The (110) surface of Ni4AgAl5 (P4/mmm) (6.1 Å film) was studied in hybrid DFT (HSE06), where its work function equals 4.76 eV. The (100) face of CsAg3Se2 (cesium silver selenide) (C2/m, no. 12) (t_film = 22.8 Å) was studied in DFT (PBEsol), where its work function equals 3.77 eV.